| Crystal | Space group | System | Method | Remark | Result |
|---|---|---|---|---|---|
| reaction Ta((CH3)3CN)(N(CH3)2)3(NH2)* → Ta((CH3)3CN)(N(CH3)2)3(NH)* + H* on N-terminated ε-TaN(10-11) | - | - | RPBE//rev-vdW-DF2 | - | activation barrier from the adsorbed reactant 0.80 eV |
| Ru(dmbd)(CO)3 adsorbed on Al-terminated RuAl(100) precovered with 4.3 C2H5 per nm² | - | 1.61 nm² cell, dmbd: 2,3-dimethylbutadiene | rev-vdW-DF2 | this method missed its lab check on clean surfaces; it binds differently on the clean surface | change in adsorption energy from the clean surface (positive if weaker) 0.72 eV |
| Ge-H oxidation step for SiGe in aqueous PAA (peracetic acid) modeled with the GeH2(SiH3)-H cluster | - | extra explicit H2O: 3, etchant: 1 mol/L, mechanism: one-step oxidation | ωB97M-V/SMD//B3LYP-D4 | this method missed its lab check; probably too high, as this functional overestimates saddles with a long O-O bond | electronic energy of the transition state relative to the separated reactants (Ge-O forms, H-O forms, Ge-H breaks and O-O breaks) 93.2 kJ/mol |
| interstitial Ir in amorphous Mo2C | - | largest interstitial voids as initial sites, relaxed, arithmetic mean over sites | r2SCAN meta-GGA | a learned potential made the glass | Bader charge of Ir (at the easiest hop's saddle) -0.75 e; Bader volume of Ir (at the easiest hop's saddle) 17.6 Å³; magnetic moment of Ir (at the easiest hop's saddle) 0.0 μB; distance from Ir to its nearest atom (at the easiest hop's saddle) 2.17 Å |
| GaN (wurtzite), Zn content 8.33% and Ti content 8.33% of cation sites | - | zero external stress, random alloy modelled by one Ga40Zn4Ti4N48 SQS, no domain walls | r2SCAN+rVV10 | not checked against measurements | piezoelectric constant e33 0.90 C/m²; piezoelectric constant e31 -0.43 C/m²; piezoelectric constant e15 -0.26 C/m²; piezoelectric constant e31,f of a clamped film -0.70 C/m² |
| GeO2-on-germanium system with (001) substrate orientation | - | O atom (bonded to 2 Ge at 1.73 to 1.74 Å with an angle of 128°; 4.8 Å into the amorphous GeO2 from the interface) in a stack | HSE06 hybrid DFT | one small model of the interface | intrinsic-atomic-orbital (IAO) charge of O (ground state) -0.83 e |
| elemental silicon-I | - | hydrogen–oxygen defect pair (H_i–O_i), charge -1, Cs symmetry, local vibrational mode: the 5th highest of 5, mostly of atoms other than the defect's H and O | r2SCAN meta-GGA | - | share of the mode's kinetic energy (on a Si 1.60 Å from the defect's O) 0.43; share of the mode's kinetic energy (on a Si 1.63 Å from the defect's H) 0.42; share of the mode's kinetic energy (on the defect's O) 0.04 |
| Br-covered Ag(111) (0.9 Br atoms per nm² on the terrace) | - | etch step *AgBr + *Br → AgBr2(g) (the Ag is an adatom, and takes Br from the terrace), 1.15 nm² surface cell | rev-vdW-DF2//r2SCAN+rVV10 | not checked against measurements | reaction energy (to the adsorbed products, before desorption) 0.00 eV; reaction energy (to the adsorbed product in its lowest form found) -0.13 eV |
| CH2 adsorption complex on clean Rh(111) | - | molecular adsorbate, areal density 1.01 nm⁻² | r2SCAN+rVV10 | at best metastable, as a reacted form is lower in r2SCAN+rVV10 | deformation energy of the surface 0.16 eV; deformation energy of the adsorbate 0.65 eV; interaction energy of the deformed adsorbate and surface -5.13 eV; nonlocal dispersion term of the adsorption energy -0.18 eV; zero-point energy change on adsorption 0.12 eV; highest harmonic wavenumber of the adsorbate 3039 cm-1 |
| La-doped 180° (100) domain wall (La on the Hf site) in the polar orthorhombic Pca2_1 phase of HfO2 | - | with the tetragonal pattern reversed and the polar layers in register, charge -1, defect at (0, 0, 0) of the non-polar parent's cell, one defect per 51 Å² of wall | r2SCAN+rVV10 | not checked against measurements; uncorrected for its images' field, which can attract the wall | binding energy to the wall (positive if they attract) 0.435 eV; size of its energy difference between the two domains 0.004 eV |
| monoclinic ZrO2 (P21/c) with uncompensated O vacancies on 6.25% of O sites | - | no external stress, supercell composition Zr32O60 | DFT (PBEsol) | not checked against measurements | shortest edge of the pseudocubic cell 5.118 Å; middle edge of the pseudocubic cell 5.209 Å; longest edge of the pseudocubic cell 5.271 Å |
| gaseous GeH(OH2) | - | name: aquahydridogermanium | ωB97M-V//ωB97X-D3(BJ) | not checked against measurements | adiabatic ionization energy 6.37 eV |
| aqueous conversion of [Ti(SO3)(OH)2(H2O)2] (distorted octahedral, singlet, ligand bound by 2 O) to [Ti(SO3)(OH)2(H2O)] (trigonal bipyramidal, singlet, ligand bound by 2 O) | - | balanced by liquid water; ligand, in any protonation state: sulfite | LC-ωPBE-D3(BJ)/SMD//B3LYP-D4 with no outer waters | not checked against measurements | standard Gibbs energy change at 25 °C 6.0 kJ/mol |
| O vacancy near the interface of m-HfO2(001) on a-SiO2 | - | 0.2 Å into the monoclinic HfO2 from interface 1, at a site bonded to 2 Hf + 1 Si | TASK | one site in one model; a metastable level in HSE06; the same calculation in HSE06 missed its lab check | transition level above valence band of monoclinic HfO2 (+1/0) 2.47 eV |
| the gas-phase reaction Sc2Cp4Cl2 → 2 ScCp2Cl | - | - | PBE0-D3(BJ) | not checked against measurements | dissociation enthalpy at 298 K 157.4 kJ/mol; reaction entropy at 298 K and 1 bar 231 J/(mol K) |
| bare (-111)-oriented monoclinic ZrO2 surface | - | ordered monolayer of the phosphonic acid C8H19O3P (R-PO(OH)2 → RPO3H* + H*, R = octyl, H* on a surface anion), 2.25 × 10¹⁴ molecules/cm², 1 per cell | optB88-vdW on rev-vdW-DF2 geometries | this kind of calculation missed its lab check; such changes were mostly too negative; protons moved, so the layer isn't quite the equation's product | change in work function on coating (the step in the vacuum level, with no band bending) -1.09 eV |
| third intermediate in the aqueous cleavage of the Si-N bond of Si(NH2)2F-NHSiH3 (a cluster model of silicon nitride) by H3PO4 | - | 4 further explicit waters, etchant at 1 mol/L, associative path; at this point: adduct | ωB97M-V/SMD//B3LYP-D4 | - | Si-N Wiberg bond order (bond to the leaving group) 0.69; intrinsic atomic orbital charge on the central Si 1.81 e; intrinsic atomic orbital charge on the leaving N -1.20 e |
| cubic calcium difluoride | - | substitutional titanium impurity at the calcium site (Ti_Ca) | HSE06 hybrid DFT | less sure for a partly filled d or f shell; a charge may not be stable; the host's gap may be too narrow; this method missed its lab check | transition level above valence band (0/-2) 9.33 eV; transition level below conduction band (0/-2) 0.11 eV |
| Al0.67Sc0.33N (wurtzite), Ca content 2.08% and Hf content 2.08% of cation sites | - | zero stress, one Al30Sc16HfCaN48 SQS supercell, coherent switching path through the planar layered-hexagonal structure | r2SCAN+rVV10 | - | mean travel of the anions relative to the cations 1.027 Å; effective charge of an anion over its travel -3.03 e |
| the aqueous equilibrium [TaF2(OH)3(H2O)] ⇌ [TaF2(OH)4]⁻ + H⁺ | - | - | r2SCAN-D4/SMD//B3LYP-D4 with 12 explicit outer waters | the same calculation in ωB97M-V/SMD missed its lab check; the method's mean absolute error on like measurements is 2.6 log units | pKa at 25 °C 4.3 |
| Ca vacancy on the Ca-terminated C15-Al2Ca(311) surface | - | bulk-terminated, minimum-surface-energy termination | DFT (PBEsol) | not checked against measurements; its lowest form is Al vacancy plus Al on Ca's site; this ideal face wouldn't be stable in equilibrium | effective formation energy (against the bulk, stoichiometric crystal at 300 °C) 0.97 eV |
| thermal ALD of NiSi on Ni/Si-terminated NiSi(111) from Ni(dmap)2, then SiH3CH3 | - | doses: 10 Pa for 2 s then 100 Pa for 10 s, with 5 s purges, dmap: 1-dimethylamino-2-propoxide | a mean-field microkinetic model on RPBE//rev-vdW-DF2 (worse than guessing on published processes) | this model missed its lab check; the precursor already loosens a ligand as it lands; the model has no sink for the precursor's carbon, so any that stays limits growth; saturation is unsure, as dense layers rebuild the surface; no growth of NiSi, with solid SiO2 favoured; that may be false, as this functional puts deposition too far uphill | net Ni growth per cycle (100 °C) 0.00 atoms/nm²; net Si growth per cycle (100 °C) 0.00 atoms/nm²; net Ni growth per cycle (200 °C) 0.00 atoms/nm²; net Si growth per cycle (200 °C) 0.00 atoms/nm² |
| an isolated pair of neutral Ru and Xe atoms | - | lowest electronic state found, head-on collision, by centre-of-mass energy | scalar-relativistic Hartree-Fock | not checked against measurements | distance of closest approach (at 1 eV) 2.633 Å; distance of closest approach (at 3 eV) 2.259 Å; distance of closest approach (at 10 eV) 1.877 Å; distance of closest approach (at 30 eV) 1.566 Å; distance of closest approach (at 100 eV) 1.255 Å; distance of closest approach (at 300 eV) 0.986 Å |
| 4H-carborundum | - | boron–oxygen defect pair (B_Si–O_i), 4H polytype, charge 0, spin 1/2, on the hexagonal site of Si, about C1 symmetry, nucleus: Si with 4 C at 1.82 to 1.89 Å, 1.82 Å from the atom with the most spin, mean of 2 alike | DD-PBE0 on HSE06 geometries | - | net spin on the atom (in its Voronoi cell) 0.016 electrons |
| isolated neutral Nb–La atom pair | - | lowest electronic state found, relative to the separated-atom limit | scalar-relativistic r2SCAN | not checked against measurements | interaction energy (0.8 Å apart) 632.0 eV; interaction energy (0.9 Å apart) 400.1 eV; interaction energy (1 Å apart) 259.6 eV |
| α-aluminum(III) oxide | R-3c | substitutional iron impurity at the aluminum site (Fe_Al), neutral defect with 5 unpaired electrons, concentration 1 × 10²⁰ cm⁻³, directionally averaged | PBEsol (partly with r2SCAN force constants) + T-matrix and Boltzmann transport | the same calculation in r2SCAN missed its lab check; leaves out scattering by the defect's spin or reorientation | lattice thermal conductivity at 300 K (with only the defect's mass change) 33.7 W/(m K); lattice thermal conductivity at 300 K (with only the defect's force-constant change) 35.0 W/(m K) |
| the gas-phase dissociative electron attachment e⁻ + GeMeI3 → GeI3⁻ + CH3 | - | - | ωB97M-V//ωB97X-D3(BJ) | not checked against measurements | thermochemical threshold energy at 0 K -0.83 eV |
| (111)-oriented SrTiO3/LaScO3 perovskite superlattice | - | 1 and 1 cation planes in turn, stress-free, space group Pc, pseudocubic axes a ≤ b ≤ c | r2SCAN+rVV10 | this method missed its lab check; the cell is polar, so this may be a frozen ferroelectric's response; omits the quantum motion that keeps real SrTiO3 non-polar | soft-mode frequency along a 136 cm-1; soft-mode frequency along b 162 cm-1; soft-mode frequency along c 162 cm-1; soft-mode share of the ionic permittivity along a 0.17; soft-mode share of the ionic permittivity along b 0.12; soft-mode share of the ionic permittivity along c 0.12 |
| (001)-oriented SrTiO3/SrZrO3 perovskite superlattice | - | 1/1 cation-layer stacking, stress-free Pc structure | HSE06 on r2SCAN+rVV10 geometries | not checked against measurements | computed band gap 4.1 eV |
| gas-phase reaction BiEt3 + NH3 → BiEt2(NH2) + C2H6 | - | - | CCSD(T)//PBE0-D3(BJ) | not checked against measurements | reaction enthalpy at 298 K -6.4 kJ/mol |
| polar o-phase of Hf0.5Zr0.5O2 (Pca2_1) with Ge substituting 3.12% of the cations and 3.12% of the O sites left vacant without charge compensation | - | zero stress, single Zr16Hf15GeO62 SQS, single domain, axis 1 ∥ long axis, axis 3 ∥ P (fluorite reference) | DFT-LDA | not checked against measurements | elastic constant C11 382 GPa; elastic constant C22 365 GPa; elastic constant C33 347 GPa; elastic constant C23 123 GPa; elastic constant C13 122 GPa; elastic constant C12 155 GPa |
| Ir_2/TiO2(110) (rutile, clean surface) | - | energetically preferred 3D or upright adsorption geometry | r2SCAN+rVV10 | depends on the slab's thickness | shortest Ir-Ir distance within the cluster 2.25 Å; shortest distance to a surface O atom 2.08 Å; net Bader charge on the cluster 0.25 e; net Hirshfeld spin moment on the cluster 2.1 μB; adhesion energy against the free cluster frozen in this shape (positive if bound) 2.52 eV |